DFT-PBEsol run on Rh2CuAl2 [P3m1, no. 156] finished: softest optical mode frequency at q = 0 (negative if unstable) = 144.6 cm^-1, ρph(300 K) in the ab plane = 19.60 μΩ cm, phonon contribution to the c-axis resistivity at 300 K = 36.84 μΩ cm, total EPC strength λ = 0.357, electronic mean free path ℓ at 300 K = 7.088 nm
MACE-MPA-0 (machine-learned potential) run on IrPdCuAl [F-43m] finished: softest optical mode frequency at q = 0 (negative if unstable) = 140.8 cm^-1
PET-OMAD-S (machine-learned potential) run on HgTl2PbCl4 [C2/m, no. 12] finished: softest optical mode frequency at q = 0 (negative if unstable) = 13.25 cm^-1
r²SCAN+D3(BJ) run on TiPt2Se4Te2 [P-3m1, no. 164], ε_[11-20] = +2%, uniaxial finished: softest optical mode frequency at q = 0 (negative if unstable) = 26.09 cm^-1
rVV10 run on H3BOF4 [P-1], at 6 GPa finished: softest optical mode frequency at q = 0 (negative if unstable) = 105.9 cm^-1
DFT-PBEsol run on Sr2AuO2Cl [R-3m] finished: softest optical mode frequency at q = 0 (negative if unstable) = 53.75 cm^-1, lattice thermal conductivity at 300 K, averaged over x, y and z = 3.045 W/m·K, 300 K lattice thermal conductivity (LTC) transverse to the c axis = 3.413 W/m·K, c-axis phonon thermal conductivity κph at T = 300 K = 2.309 W/m·K, average lattice thermal conductivity of the isotopically pure crystal at 300 K = 3.069 W/m·K
DFT-HSE06 run on ordered In0.25Al0.75P0.25Sb0.75 [R3m, no. 160] finished: softest optical mode frequency at q = 0 (negative if unstable) = 61.18 cm^-1
DFT (LDA) run on C2HgN2Te2 [P2_1/c, no. 14] finished: softest optical mode frequency at q = 0 (negative if unstable) = 20.90 cm^-1